DFT results

Calculations on B2 PdIn (uniaxially strained by +1.5% along [111]) with HSE06 (remark: without LO-TO splitting) yield a highest optical phonon frequency at Γ of 141 cm^-1.

With PBEsol, we obtain for Li2Be2PAs (space group P-6m2) a static dielectric constant ε0 of 25.9.

Calculations on PbMgSnTe₃ (space group Imm2, #44) with PBEsol yield a minimum optical phonon frequency ω_min at the Γ point (imaginary modes negative) of 40.20 cm^-1.

With PBEsol, we obtain for AgCuGa₂Te₃S (space group Cm, #8) (-1.5% equibiaxial strain in (001)) a calculated energy gap of 0.00 eV.